PBEsol run on CoBaSeSO₈ (space group Cm, monoclinic) (remark: doubtful: the run may have ended in a false, metastable or unconverged electronic or spin state) finished: energy of mixing from BaCoS2O8 and BaCoSe2O8 in the C2/m structure = 3.411 meV/atom
sX-LDA run on calcium yttrium arsenide (CaY₂As₂) (space group P4/mbm, tetragonal), (100)-oriented surface, slab thickness = 7.8 Å (remark: doubtful: this k-mesh is coarse for a metal) finished: electron affinity = 3.54 eV
PBEsol run on TiHf₄CN₄ (space group I4/m, tetragonal), neutral N self-interstitial (Nᵢ), 30-atom supercell finished: density of states within about 0.4 eV of the Fermi level = 0.316 states/eV per atom
PBEsol run on CaPtZn3 (space group Cmcm) finished: density of states within about 0.2 eV of the Fermi level = 0.363 states/eV per atom, shear modulus (Hill average) = 18.06 GPa, Young's modulus (Hill average) = 50.37 GPa, Poisson's ratio (Hill average) = 0.395, longitudinal speed of sound in a polycrystal = 3.631 km/s, transverse speed of sound in a polycrystal = 1.516 km/s